Simulation summary

- LaOs2B2 (Fddd): PBE net magnetic moment 0.0 μB per atom
- MgZnS2 (Pmc21): r2SCAN net magnetic moment 0.0 μB per atom
- CoMoF6 (R-3): r2SCAN+U (remark: the magnetic order is undecided) net magnetic moment 0.1 μB per atom
- Cs2CaMgBi2 intermetallic (P-4m2): r2SCAN+rVV10 net magnetic moment 0.0 μB per atom
- cesium potassium iron sulfide (CsKFe2S4) (P2/c): r2SCAN net magnetic moment 0.0 μB per atom
- MgMnBi (P21/m): r2SCAN net magnetic moment 0.0 μB per atom
- Li7Sn intermetallic (Pm-3): r2SCAN net magnetic moment 0.0 μB per atom
- LaCu intermetallic (Pm-3m): r2SCAN net magnetic moment 0.0 μB per atom